Q: What does LAK give for the (010) surface of CdSb (Pbca) (12.4 Å film) (remark: doubtful: it includes the strain energy of another functional's geometry)?
A: The surface energy σ is 0.38 J m-2.